Task: estimate the GGA-PBEsol result for perovskite-type BaTiO₃ in which sodium replaces 4 of the barium atoms and niobium replaces 4 of the titanium atoms in 8 formula units (SQS (one configuration), zero-stress relaxation, monoclinic Cc, pseudocubic a ≤ b ≤ c, single domain at 0 K, constant strain (clamped)) (remark: the same calculation in r2SCAN+rVV10 missed its lab check; the cell is polar, so this may be a frozen ferroelectric's response).
Answer: average static dielectric constant 88.0, zero-frequency relative permittivity along a 110, static εr along b 76.9 and static dielectric constant along c 76.9

Q: What does r2SCAN+rVV10 give for the reaction 1/2 H2(g) → H(surface) on ZrN(100) surface carrying 9.5 adsorbed hydrogen atoms per nm², with no adsorbates beforehand (simulation cell with a 0.84 nm² cross-section parallel to the surface) (remark: not checked against measurements)?
A: The coverage-averaged reaction energy, 0 → this coverage is -0.15 eV and the mean energy change of the reaction on going from 7.2 nm⁻² to this coverage is -0.22 eV.

Task: estimate the HSE06 on r2SCAN geometries result for an O atom (bonded to 3 Ga; 2.62 Å from the defect) at an O vacancy holding one H (charge -1; as H on metal; the missing O was bonded to 1 In and 2 Ga; nearest metals In at 1.8 Å, Ga at 2.0 Å, Ga at 2.2 Å, Ga at 3.3 Å and Ga at 3.5 Å) in amorphous In-Ga-O with In:Ga = 1:5 (remark: such values missed their lab check; a learned potential made the glass; metals trap two of the electrons, and in HSE06 such forms are almost never as stable as charge +1).
Answer: C_Q (e²qQ/h) of ¹⁷O 5.53 MHz

Q: What does HSE06 on r2SCAN geometries give for a Ga atom (neighbours O at 1.82, 1.84, 1.85 and 1.91 Å; nearest metal Ga at 2.89 Å; 3.97 Å from the defect) at an O vacancy holding one H (charge 0; as H on metal; the missing O was bonded to 3 Ga; nearest metals Ga at 1.8 Å, Ga at 2.3 Å, Ga at 2.8 Å, Ga at 3.1 Å and Ga at 3.6 Å) in a-Ga₂O₃ (remark: not checked against measurements; a learned potential made the glass; this method's Ga and In couplings were 30 to 70% too small in two measured radicals; the isotropic part lacks core polarization; this form is never the stable one in HSE06)?
A: The ⁶⁹Ga isotropic hyperfine coupling constant is 227 MHz, the smallest-magnitude principal value of the ⁶⁹Ga hyperfine tensor is 219 MHz, the principal value of A(⁶⁹Ga) with the second-largest magnitude is 219 MHz and the ⁶⁹Ga hyperfine principal value (largest in magnitude) is 243 MHz.

Task: estimate the LAK on r2SCAN geometries result for a Ga atom (bonded to 4 O; 2.38 Å from the defect) at interstitial H (charge +1; as a hydroxyl; nearest metals Zn at 2.3 Å, Ga at 2.4 Å, Zn at 2.5 Å, Ga at 2.7 Å and Ga at 3.2 Å) in amorphous Ga-Zn oxide (Ga:Zn = 2:1) (remark: such values missed their lab check; a learned potential made the glass; includes a lasting rearrangement of the glass).
Answer: ⁷¹Ga quadrupole coupling C_Q (eQV_zz/h) 12.7 MHz

Task: estimate the ωB97M-V//ωB97X-D3(BJ) result for the gas-phase protolysis Ti(N(CH3)2)2Cl2 + HCOOH → Ti(N(CH3)2)2(HCOO)Cl + HCl.
Answer: Eckart tunnelling factor κ at 100 °C for the highest TS 1, Eckart tunnelling factor κ at 200 °C for the highest TS 1, Eckart tunnelling factor κ at 300 °C for the highest TS 1 and Eckart tunnelling factor κ at 400 °C for the highest TS 1

Q: What does HSE06 on r2SCAN geometries give for an In atom (bonded to 5 O and 1 H; to 5 O without the defect; 2.12 Å from the defect) at interstitial H (charge -1; as H on metal; nearest metals In at 1.9 Å, In at 2.1 Å, Ga at 2.3 Å, Ga at 2.6 Å and In at 2.8 Å) in amorphous 10:1:1 indium-gallium-zinc oxide (remark: such values missed their lab check, which had only other elements; a learned potential made the glass; usually not the lowest form at this charge)?
A: The nuclear quadrupole interaction constant C_Q(¹¹⁵In) is -223 MHz.

Q: What does PBEsol on HSE06 geometries give for a Si vacancy with added H (charge -1; 2.6 Å into the Si0.75Ge0.25 from the Si0.75Ge0.25/SiO2 interface at the channel's upper face; nearest its centre are H at 0.6 Å, Si at 2.0 Å and Si at 2.2 Å) in a stack of HfO₂/SiO₂/Si₀.₇₅Ge₀.₂₅(001) (channel strained to Si) (remark: atoms' shifts narrowly missed their lab check; one small model of the interface; the alloy is an ordered stand-in)?
A: The Ge 2p ΔBE due to the defect (initial state, single atom, r = 4.2 Å from the defect centre) is -0.33 eV, the O 1s ΔBE due to the defect (initial state, single atom, r = 4.2 Å from the defect centre) is -0.06 eV, the O 1s ΔBE due to the defect (initial state, single atom, r = 4.3 Å from the defect centre) is -0.13 eV, the Si 2p ΔBE due to the defect (initial state, single atom, r = 4.4 Å from the defect centre) is -0.24 eV, the O 1s ΔBE due to the defect (initial state, single atom, r = 4.5 Å from the defect centre) is -0.18 eV and the Si 2p ΔBE due to the defect (initial state, single atom, r = 4.5 Å from the defect centre) is -0.38 eV.

Q: What does r²SCAN give for a free-standing 0.43 nm diameter [001] nanowire of TiSi2 in Fddd (with a the shortest axis and c the longest, 9 atoms per repeat, as Ti3Si6, 300 K, current along the wire) (remark: not checked against measurements; partly reconstructed from the ideal cut; magnetic here, unlike the bulk, perhaps spuriously; another spin state competes; gapped, so only thermal carriers conduct and the value is very unsure)?
A: The conductance in the ballistic limit is 0.0077 G₀, the ballistic conductance normalised to cross-sectional area is 0.0040 ×10¹⁵ S/m², the Sharvin conductance per unit area relative to the bulk value is 0.0075 and the conductivity relative to bulk at the same constant relaxation time is 0.0020.

Q: What does rev-vdW-DF2 give for the band of the N-H stretch of NH bonded to Hf and N (one mode per cell) at the reacting site after the step O-HfCl3* + Me2NNH2 → O-HfCl2(NHNMe2)* + HCl (earlier: HfCl4 binds at O-H and loses Cl as HCl) on (101) surface of α-cristobalite SiO₂ with 4.9 Q³ silanols/nm² (cell covering 1.6 square nanometres) (remark: the product may have lower forms)?
A: The average length of the stretching bonds is 1.024 angstrom.

Q: What does transition-state theory on RPBE//r2SCAN+rVV10 give for the etch step (*Ge)GeH3 + *Ge-H → *Ge + *Ge + GeH4(g) (GeH4 leaving, with a neighbour's H; once the site has reacted with 2 H2) on H-Ge(100) surface (2×1, 1 H on each dimer atom) (computational cell spanning 1.28 nm² in the surface plane) (remark: r2SCAN+rVV10 missed its lab check on barriers)?
A: The log10(k/s⁻¹) for barrier crossing at 25 °C is -4.0, the log10(k/s⁻¹) for barrier crossing at 250 °C is 3.7 and the log10(k/s⁻¹) for barrier crossing at 600 °C is 7.8.

Q: What does r2SCAN + one-dimensional multiphonon theory with HSE06 coupling give for a substitutional technetium impurity in c-Si (total magnetic moment 1 μB for q = 0 and 0 μB for q = -1) (remark: other routes probably dominate; depends on where the coupling is taken; such values missed their lab check badly, and real capture can be far faster)?
A: The direct nonradiative multiphonon electron capture cross section at T = 300 K, initial charge state 0 is 3.9e-23 cm².

Task: estimate the binary-encounter-Bethe (BEB) theory on G0W0 levels//ωB97X-D3(BJ) result for gaseous AlF2(NH2) (name: amidodifluoroaluminium) (remark: not checked against measurements).
Answer: Maxwellian-averaged ionization rate coefficient at an electron temperature of 2 eV 7.3e-17 m³/s, Maxwellian-averaged ionization rate coefficient at an electron temperature of 3 eV 7.5e-16 m³/s, Maxwellian-averaged ionization rate coefficient at an electron temperature of 5 eV 6.1e-15 m³/s and Maxwellian-averaged ionization rate coefficient at an electron temperature of 10 eV 3.9e-14 m³/s

Task: estimate the r²SCAN result for a Zn atom (bonded to 4 O; 3.62 Å from the defect) at interstitial H (charge -1; as a hydroxyl; nearest metals Zn at 2.5 Å, Zn at 2.5 Å, Zn at 2.6 Å, Zn at 2.7 Å and In at 2.9 Å) in amorphous In-Zn-O with In:Zn = 1:5 (remark: not checked against measurements; a learned potential made the glass; it may ionize in a larger cell; metals trap two of the electrons, and in HSE06 such forms are almost never as stable as charge +1; includes a lasting rearrangement of the glass; without the cell's charged background, about 0.2 eV higher per unit of positive charge; with the core hole its sign may differ).
Answer: initial-state ΔBE(Zn 1s) vs. the Zn mean in the defect-free film 0.29 eV and initial-state Zn 1s core-level shift (CLS) from the same atom's binding energy in the pristine structure 0.03 eV

Task: estimate the r2SCAN molecular dynamics result for the recoil ejection of Br from the surface of (001) face of monoclinic HfO₂, reconstructed while bare and then modified by replacing O with 2 Br at 0.9 per nm² (outermost Br atom with 1 Br-Hf bond to the surface, recoil along the outward surface normal, 1.06 nm² cell, 0 K) (remark: not checked against measurements; the fragment may still share charge with the slab where its flight was stopped).
Answer: residual outward Ek of escaped Br (est., E_recoil = 6.005 eV) 0.09 eV

Task: estimate the PBEsol ΔSCF on r2SCAN+rVV10 geometries result for a C atom (bonded to 2 H, N and C; one of 4 alike) of intact adsorbed SiH2(NEt2)2 on clean Cu(111) surface (coverage = 0.67/nm2) (remark: its lab check passed, but had no case like this).
Answer: C 1s BE (vs. EF, one-point calibration to experiment) 285.85 eV